Computed values

At the DFT-r2SCAN level, Be migration by the vacancy mechanism in RuSi (Pm-3m) (on Ru's site, paired with a vacancy of Ru) shows a beryllium Bader net charge in the minimum-energy state of 1.53 e, a magnetic moment of the beryllium atom in the minimum-energy configuration of 0 Bohr magnetons, a defect-induced volume change upon relaxation, lowest-energy state of -7.3 Å3, a d_min(Be-Si) in the lowest-energy configuration of 2.49 Å and a d_min(Be-Ru) in the lowest-energy configuration of 2.83 Å.
At the DFT-r2SCAN level, Be replacing W (BeW) in tungsten hemicarbide (P-31m, #162) shows a Be Bader charge of 1.58 e, a Be magnetic moment of 0 Bohr magnetons, a V_rel of -4.1 Å3 and a shortest beryllium-carbon distance of 1.98 Å.
At the DFT-r2SCAN level, Be diffusion via vacancies in nickel monosilicide (Pnma, #62) (substitutional on the Si site, paired with a Si vacancy, b < a < c setting) shows a beryllium Bader net charge in the minimum-energy state of 1.50 e, a magnetic moment of the beryllium atom in the minimum-energy configuration of 0 Bohr magnetons, a defect-induced volume change upon relaxation, lowest-energy state of -9.2 Å3, a d_min(Be-Ni) in the lowest-energy configuration of 2.26 Å and a d_min(Be-Si) in the lowest-energy configuration of 2.55 Å.
At the DFT-r2SCAN level, Be diffusing interstitially in vanadium(III) nitride (P-6m2, #187) shows a beryllium Bader net charge in the minimum-energy state of 1.31 e, a magnetic moment of the beryllium atom in the minimum-energy configuration of 0 Bohr magnetons, a defect-induced volume change upon relaxation, lowest-energy state of 6.3 Å3 and a d_min(Be-N) in the lowest-energy configuration of 1.59 Å.
At the DFT-r2SCAN level, Be replacing Hf (BeHf) in hafnium(III) nitride (Fm-3m, #225) shows a Be Bader charge of 1.72 e, a Be magnetic moment of 0 Bohr magnetons, a V_rel of -3.5 Å3 and a shortest beryllium-nitrogen distance of 1.76 Å.
At the DFT-r2SCAN level, Be replacing Ta (BeTa) in N2TaTi (I41/amd, #141) (atomically ordered alloy) shows a Be Bader charge of 1.74 e, a Be magnetic moment of 0 Bohr magnetons, a V_rel of -3.1 Å3 and a shortest beryllium-nitrogen distance of 1.71 Å.
According to DFT-r2SCAN, Be in an interstitial position (Be_i) in titanium(III) nitride (Fm-3m, #225) has a Be Bader charge of 1.65 e, a Be magnetic moment of 0 Bohr magnetons, a V_rel of 8.4 Å3, a shortest beryllium-nitrogen distance of 1.70 Å and a shortest beryllium-titanium distance of 2.14 Å.